{"compound": "orthorhombic Nb₅Ru₃", "space_group": "Cmmm, orthorhombic", "method": "DFT (PBEsol)", "density of states within about 0.4 eV of the Fermi level [states/eV per atom]": 0.823}
{"compound": "triclinic Mg₁₁AuZn₂Ga₂", "space_group": "P1, triclinic", "system": "closely spaced impurity pair", "method": "hybrid DFT (HSE06)", "density of states within about 0.4 eV of the Fermi level [states/eV per atom]": 0.322}
{"compound": "hcp cobalt", "space_group": "P6₃/mmc, hexagonal", "system": "substitutional tantalum dopant, 1 out of 36", "method": "DFT (PBEsol)", "density of states within about 0.4 eV of the Fermi level [states/eV per atom]": 0.999, "spin polarisation near the Fermi level [%]": -44.36, "net spin moment of the cell [μB]": 52.29, "largest spin moment on one atom [μB]": 1.676}
{"compound": "orthorhombic PtPd₁₄Cu", "space_group": "Amm2, orthorhombic", "system": "neutral oxygen interstitial defect, simulation box of 48 atoms", "method": "EV93", "density of states within about 0.4 eV of the Fermi level [states/eV per atom]": 1.603}